Computed values

1. initial intermediate in aqueous-phase Ga–P bond breaking by H$_{3}$PO$_{4}$ in the Ga(OH)$_{2}$(H$_{2}$O)–PH$_{2}$ cluster model of GaP, no further explicit waters, etchant at 1 mol/L, a path on which the metal first binds the new group; at this point: with the bond whole and a new group other than water on the metal: B3LYP-D4/C-PCM Ga–P distance to the leaving group 2.315 Å